With DFT-r2SCAN, we obtain for YNiAl3 in Pnma (+1.5% uniaxial strain along [010]) a longest Y bond length in the first coordination shell of 3.326 Å and an average lateral strain of -0.329 %.